DFT results

A surface Zn atom (bonded to 4 O; 1.2 Å below the adsorbate-free surface's top heavy atom; one of 4 alike) beside reacted Si2Cl6 (split into Cl5Si2 (on O) and Cl (on Zn)) on hydroxylated wz-ZnO(0001) (5.6 μ-OH nm⁻²) (surface concentration Γ = 0.92 nm⁻²) was studied in HSE06 ΔSCF on r2SCAN+rVV10 geometries (remark: its lab check passed, but had no case like this; the slab has an unscreened polarization field; the slab's own field lowers the top's lines by roughly 0.2 eV against the substrate's; other products may be lower), where its Zn 2p3/2 BE shift from the substrate signal equals 0.44 eV.